Calculated properties

GeIn<sub>3</sub>SbSe<sub>7</sub> (P3m1, no. 156), neutral germanium-on-indium antisite (site 2 of 3), 36-atom cell, chemical potentials of the pure elements by rVV10 -> E<sub>f</sub> 0.95 eV
post-perovskite CaIrO<sub>3</sub>, neutral calcium vacancy defect, 30-atom cell, chemical potentials of the pure elements by DFT-PBEsol -> E<sub>f</sub> 5.95 eV
Hf<sub>2</sub>CN (P4/mmm, no. 123), neutral hafnium vacancy defect (next to 4 C and 2 N), 32-atom cell, chemical potentials of the pure elements by DFT-r2SCAN (remark: doubtful: it includes the strain energy of another functional's geometry) -> E<sub>f</sub> 5.84 eV
wurtzite BN, neutral boron vacancy defect, in-plane strain: +2.4% biaxial, plane: (0001), cell size: 48 atoms, μ_B at the B-rich limit by DFT (LDA) (remark: doubtful: it includes the strain energy of another functional's geometry) -> E<sub>f</sub> 8.51 eV